Computed values

WMnSrO₆ (P6₃22) by r2SCAN+U -> density 5.84 g/cm³, energy above competing phases 39 meV/atom
Ir₅NiCo₄ (P2/m) by r²SCAN -> volume 12.8 Å³/atom
Y₃Gd₂SrKO₅Cl₆ (Cm) by HSE -> calculated band gap 0.94 eV
B₆OS₆ (P3̄m1) by r2SCAN+rVV10 -> net moment 0.00 μB/atom
ScSbF6 (R-3) by r2SCAN+rVV10 -> density 3.88 g/cm³, energy above competing phases 108 meV/atom, cohesive energy 4.83 eV/atom
CoIr₂Sb (I4/mmm) by r²SCAN -> volume 14.8 Å³/atom
Ru2SiO7 (I-4m2) by r2SCAN+rVV10 -> density 5.06 g/cm³, energy above competing phases 195 meV/atom, cohesive energy 5.29 eV/atom
Pd₂Fe₄Ba₃As₆ (I4/mmm) by r²SCAN -> net moment 0.00 μB/atom